First-principles data

formula; space group; theory; result
orthorhombic LaCuZn2; Cmcm; DFT (r2SCAN); "nearest neighbours (Cu–Zn) 2.59 Å; nearest neighbours (La–Cu) 2.83 Å"
orthorhombic Li5NAt2; Immm; DFT (r2SCAN); "nearest neighbours (Li–N) 1.91 Å; nearest neighbours (Li–At) 2.98 Å"
monoclinic In3UBr6; P21/c; r2SCAN+U; "nearest neighbours (U–Br) 2.92 Å; nearest neighbours (In–Br) 3.17 Å"
tetragonal SrRhN; P42/mmc; DFT (r2SCAN); "nearest neighbours (Rh–N) 1.88 Å; nearest neighbours (Sr–N) 2.71 Å"
monoclinic RbTl2ReF8; P2/m; DFT (r2SCAN); "nearest neighbours (Re–F) 1.87 Å; nearest neighbours (Tl–F) 2.43 Å; nearest neighbours (Rb–F) 2.83 Å"
HfZrMnSi2; C2/m; DFT (r2SCAN); "nearest neighbours (Mn–Si) 2.34 Å; nearest neighbours (Si–Si) 2.37 Å; nearest neighbours (Hf–Si) 2.71 Å; nearest neighbours (Zr–Si) 2.75 Å"
orthorhombic Y3AuZn3; Imm2; DFT (r2SCAN); "nearest neighbours (Au–Zn) 2.57 Å; nearest neighbours (Zn–Zn) 2.57 Å; nearest neighbours (Y–Zn) 3.00 Å; nearest neighbours (Y–Au) 3.03 Å"
Lu3Al2; P42/mnm; DFT (r2SCAN); "nearest neighbours (Al–Al) 2.71 Å; nearest neighbours (Lu–Al) 2.98 Å"
monoclinic CsRbSn2Cl6; C2/c; r2SCAN+rVV10; "nearest neighbours (Sn–Cl) 2.50 Å; nearest neighbours (Rb–Cl) 3.36 Å; nearest neighbours (Cs–Cl) 3.41 Å"
orthorhombic NaNpBr4; Imma; r2SCAN+U; "nearest neighbours (Np–Br) 2.86 Å; nearest neighbours (Na–Br) 2.93 Å"
tetragonal La2Ni3RhP4; P-4m2; DFT (r2SCAN); "nearest neighbours (Ni–P) 2.29 Å; nearest neighbours (Rh–P) 2.42 Å; nearest neighbours (La–P) 3.06 Å"
BiCdO2At; P21/m; r2SCAN+rVV10; "nearest neighbours (Bi–O) 2.15 Å; nearest neighbours (Cd–O) 2.26 Å; nearest neighbours (Cd–At) 2.94 Å"
orthorhombic NbWCo; Fddd; DFT (r2SCAN); "nearest neighbours (Co–Co) 2.43 Å; nearest neighbours (Nb–Co) 2.55 Å; nearest neighbours (W–Co) 2.55 Å"
CsRb2HTe; P4/mmm; r2SCAN+rVV10; "nearest neighbours (Rb–H) 2.81 Å; nearest neighbours (Cs–H) 2.87 Å; nearest neighbours (Cs–Te) 3.97 Å"
triclinic C24H26N4O14Zn; P-1; r2SCAN+rVV10; "nearest neighbours (H–O) 0.97 Å; nearest neighbours (H–C) 1.08 Å; nearest neighbours (N–O) 1.23 Å; nearest neighbours (C–O) 1.25 Å; nearest neighbours (C–C) 1.38 Å; nearest neighbours (Zn–O) 2.02 Å"
monoclinic Ca2RhBi2; C2/m; r2SCAN+rVV10; "nearest neighbours (Rh–Bi) 2.68 Å; nearest neighbours (Ca–Rh) 3.21 Å; nearest neighbours (Ca–Bi) 3.24 Å"